DFT results

Within transition-state theory on r2SCAN+rVV10, tris(tert-butoxy)(hydroxy)silane adsorbed on a full inhibitor layer of (dimethylamino)trimethylsilane (bound by SiMe3(NMe2) + H* → SiC3H9* + C2H7N; 0.7 per nm²) on methylated amorphous SiO2 with 2.8 Si-CH3/nm² and 1.4 OH/nm² (model of SiOCH) (lateral cell area: 1.45 nm²) (remark: not checked against measurements; one patch of a glass that a learned potential made; the slab may have a lower form; with estimated vibrations) is found to have an Arrhenius E_des for intact molecular desorption at 250 °C of 0.82 eV, a base-10 logarithm of the Arrhenius A factor for non-dissociative desorption in s⁻¹ at 250 °C of 19.7, a log10 of the rate coefficient for molecular desorption in s⁻¹ at 150 °C of 9.8, a log10 of the rate coefficient for molecular desorption in s⁻¹ at 250 °C of 11.7 and a log10 of the rate coefficient for molecular desorption in s⁻¹ at 350 °C of 13.0.

The reaction AlHMe2 → AlHMe* + Me* (AlHMe2 = hydridodimethylaluminium) at a full inhibitor layer of aniline (bound by aniline → C6H6N* + ½ H2; 5.4 per nm²) on bare Cu(111) (1.48 nm² cell) was studied in r2SCAN+rVV10 (remark: not checked against measurements; an inhibitor lifts off the surface, over an unknown barrier; from a constrained structure, not a true saddle; includes a rearrangement of the surface; other bonds change too; the inhibitors move aside, over an unknown barrier; the top may be a constrained point on the way into the layer), where its ETS − E(separated reactants) equals 0.40 eV and its ΔE‡ shift of the TS level by the inhibitor (inhibited − uninhibited, best site on each) equals 1.72 eV.

The reaction O-H* + Si(nPr)Cl3 → O-Si(nPr)Cl2* + HCl (Si(nPr)Cl3 = trichloro(propyl)silane) on amorphous HfO2 surface bearing 6.7 OH groups per nm² (cell footprint 1.19 nm², gas pressure set to 10 Pa) was studied in transition-state theory on HSE06-D3(BJ)//r2SCAN+rVV10 (remark: r2SCAN+rVV10 missed its lab check on sticking probabilities; a higher saddle may lie on the way; includes a rearrangement of the surface; one patch of a glass that a learned potential made; other bonds change too; the saddle may be that of another motion), where its common logarithm of the net per-site reaction rate in s⁻¹ at 150 °C, competition from other reactions ignored equals 4.3, its common logarithm of the net per-site reaction rate in s⁻¹ at 250 °C, competition from other reactions ignored equals 4.0, its common logarithm of the net per-site reaction rate in s⁻¹ at 350 °C, competition from other reactions ignored equals 3.4 and its common logarithm of the net per-site reaction rate in s⁻¹ at 450 °C, competition from other reactions ignored equals 2.7.

The reaction Ru(EtCp)2 → C14H17Ru* + H* (by C-H scission, and then H2O leaves to the gas; Ru(EtCp)2 = bis(ethylcyclopentadienyl)ruthenium) at a full inhibitor layer of pyridine (bound by pyridine → pyridine*; 1.9 per nm²) on OH-terminated disordered RuO2 layer on Ru(0001) at 3.8 OH/nm², modelling native ruthenium oxide (lateral cell area: 1.57 nm²) was studied in optB88-vdW//r2SCAN+rVV10 (remark: not checked against measurements; its electronic state is in doubt; one patch of a glass that a learned potential made; the reference layer relaxed to a lower form), where its ETS − E(separated reactants) equals 0.03 eV, its energy barrier with respect to the adsorbed state equals 1.42 eV, its ΔE‡ shift of the TS level by the inhibitor (inhibited − uninhibited, best site on each) equals 0.55 eV, its reaction energy before product desorption, relative to the separated reactants equals -0.51 eV and its reaction energy between isolated reactants and isolated products equals 0.16 eV.

An inhibitor layer of 2,2,6,6-tetramethyl-3,5-heptanedione (enol) (bound by Hthd → C11H19O2* + ½ H2) on TiN (100), bare (lateral cell area: 1.78 nm²) was studied in optB88-vdW//r2SCAN+rVV10 (remark: r2SCAN+rVV10 missed its lab check on layers' densities and losses), where its reaction energy per additional molecule on increasing the coverage from 0 to 0.6 nm⁻² equals -2.51 eV.

The reaction Mo(PhEt)2 → C16H19Mo* + H* (by C-H scission; Mo(PhEt)2 = bis(ethylbenzene)molybdenum) on Co native oxide surface model: wurtzite CoO(0001), 5.7 OH/nm², all bridging (cell footprint 1.40 nm², gas pressure set to 10 Pa) was studied in transition-state theory on r2SCAN+rVV10 (remark: this method missed its lab check on sticking probabilities; a lower path may exist; a spin crossing wasn't calculated; a structure isn't fully relaxed; the product can fall back, so it assumes a further step that takes 1 s; with estimated vibrations), where its common logarithm of the net per-site reaction rate in s⁻¹ at 150 °C, competition from other reactions ignored equals -20.3, its common logarithm of the net per-site reaction rate in s⁻¹ at 250 °C, competition from other reactions ignored equals -19.1, its common logarithm of the net per-site reaction rate in s⁻¹ at 350 °C, competition from other reactions ignored equals -18.3 and its common logarithm of the net per-site reaction rate in s⁻¹ at 450 °C, competition from other reactions ignored equals -17.6.

Within transition-state theory on HSE06-D3(BJ)//r2SCAN+rVV10, H2 adsorbed on Cu2O(100) with 5.6 bridging OH/nm² standing in for copper's native oxide, carrying the product of the reaction O-H* + MoO2Br2 → O-MoO2Br* + HBr (cell footprint 1.43 nm², gas pressure set to 10 Pa) (remark: not checked against measurements) is found to have a log10 θeq of the intact molecule at 250 °C, neglecting reactions of -7.4.

Within rev-vdW-DF2//r2SCAN+rVV10, the reaction Ru(acac)3 → Ru(acac)2* + acac* (Ru(acac)3 = tris(acetylacetonato)ruthenium) on bare ruthenium(0001) (lateral cell area: 1.57 nm²) (remark: not checked against measurements) is found to have a reaction energy before product desorption, relative to the separated reactants of -3.88 eV.